formula  space group  case  experiment  theory  remark  minimum direct band gap Eg (G0W0 on r2SCAN) [eV]  smallest vertical gap minus band gap by single-shot GW on r2SCAN orbitals [eV]
rutile SnO2  P42/mnm  -  band gap = 3.6 eV (tetragonal)  G0W0@r2SCAN  -  3.42  0.00
ordered CdSe0.75S0.25  Pmn2_1  -  -  G0W0@r2SCAN  -  1.90  0.00
InSiS3  P-31m  start: r²SCAN  -  G0W0@r2SCAN  -  3.27  0.69
Ba8Sb4O17  Cm  -  -  G0W0@r2SCAN  -  3.94  0.20
Li2ZrN2  P-3m1  start: r²SCAN  -  G0W0@r2SCAN  -  3.68  0.74
LuSc(BO3)2  R-3  -  -  G0W0@r2SCAN  -  8.03  0.00
Cs2PdBi2  Cmcm  start: r²SCAN  -  G0W0@r2SCAN  -  1.51  0.25
KGa3  I-4m2  start: r²SCAN  -  G0W0@r2SCAN  -  0.74  0.12
Tm2S3  Ia-3  -  -  G0W0@r2SCAN  4f levels left out  3.87  0.00
Sr2Sc2O5  Ima2  -  -  G0W0@r2SCAN  -  5.32  0.02
InSiTe3  P-31m  start: r²SCAN  -  G0W0@r2SCAN  -  1.19  0.33
K2Sr3Br8  C2/m  -  -  G0W0@r2SCAN  -  7.52  0.03
calcite-type GaBO3  R-3c  start: r²SCAN  -  G0W0@r2SCAN  -  7.26  0.00
K2HgGeTe4  I-42m  -  -  G0W0@r2SCAN  -  1.36  0.11
K2PbCl4  Pbam  -  -  G0W0@r2SCAN  -  6.26  0.44
Dion–Jacobson RbSr2Nb3O10  -  -  -  G0W0@r2SCAN  -  3.89  0.50